First-principles data

ordered Hg₀.₅Zn₀.₅S (space group P3m1, No. 156) by DFT (PBE) => electron effective mass m* 0.06 m0
cubic indium phosphide (space group F4̄3m, No. 216) by PBE+D3 => electron effective mass m* 0.05 m0 [experiment: electron mass 0.077 m_e (zincblende, 300 K)]
zincblende boron phosphide, ε_biax = -2.4% in the (001) plane by DFT (r2SCAN) => electron effective mass m* 0.31 m0 [experiment: unstrained BP (zincblende, F-43m): electron mass 0.67 m_e (300 K)]
LiKTe (space group P4/nmm, No. 129) by vdW-DF-C09 => electron effective mass m* 0.24 m0
rhombohedral barium titanate, +3% strain applied along the [0001] axis by DFT (PBEsol) (remark: doubtful) => electron effective mass m* 1.19 m0 [experiment: unstrained BaTiO3 (phase not stated): electron mass 10 m_e (smallest effective mass, slightly oxygen-deficient)]
ordered Mg₃Sb₀.₅As₁.₅ (space group Cm, No. 8) by DFT-LDA => electron effective mass m* 0.24 m0
α-lithium antimonide by DFT (r2SCAN) => electron effective mass m* 0.29 m0
B3 beryllium selenide, ε_biax = -0.75% in the (001) plane by rSCAN => electron effective mass m* 0.34 m0
ordered Sc₀.₅In₀.₅N (space group R3̄m, No. 166), [0001]–[11̄00] shear strain: +5.4% by optB86b-vdW => electron effective mass m* 0.70 m0
PtZrGe (space group F4̄3m, No. 216) by GLLB-SC => electron effective mass m* 0.91 m0
Al₂InN₃ (space group I4̄m2, No. 119) by r²SCAN+D3(BJ) => electron effective mass m* 0.23 m0
Tl2SiF6 (space group Fm-3m), on the lattice of K2SiF6 by DFT (PBEsol) => electron effective mass m* 0.47 m0
alpha-boron (space group R3̄m, No. 166), ε_biax = -1.6% in the (101̄0) plane by DFT (r2SCAN) (remark: doubtful) => electron effective mass m* 0.70 m0 [experiment: unstrained B (β-rhombohedral, R-3m): electron mass 4.5 m_e]
Sc2AlN3 (space group P3m1) by AM05 => electron effective mass m* 1.53 m0
PbSb2O6 (space group P-31m) by DFT (r2SCAN) => electron effective mass m* 0.41 m0
NaCl-type barium sulfide, +2% biaxial strain in (001), no Poisson relaxation by GLLB-SC (remark: doubtful) => electron effective mass m* 0.47 m0
GaB2N2P (space group P3m1) by DFT-LDA => electron effective mass m* 0.40 m0
zincblende gallium phosphide (space group F4̄3m, No. 216), +1.6% biaxial strain in (001), no Poisson relaxation by revTPSS => electron effective mass m* 0.33 m0 [experiment: GaP (F-43m): electron mass 0.25 m_e (n-type, cyclotron mass, B along [100], pulsed-field cyclotron resonance)]
ordered Mg₀.₅Zn₀.₅Se (space group P3m1, No. 156) by DFT-LDA => electron effective mass m* 0.13 m0
ordered Sc₀.₅Ga₀.₅N (space group R3̄m, No. 166) by TASK => electron effective mass m* 0.51 m0
cubic gallium arsenide by r²SCAN+rVV10 => electron effective mass m* 0.05 m0 [experiment: electron mass 0.068 m_e (zincblende)]
cubic potassium tantalate, at p = 5 GPa by LAK => electron effective mass m* 0.44 m0 [experiment: KTaO3 (perovskite, Pm-3m) at ambient pressure: electron mass 0.8 m_e (density-of-states, Seebeck coefficient)]
Mg₂CaSb₂ (space group P3̄m1, No. 164), at p = 1 GPa by DFT (PBEsol) => electron effective mass m* 0.29 m0
CuAu-ordered GaAs₀.₅P₀.₅ by DFT (PBE) => electron effective mass m* 0.07 m0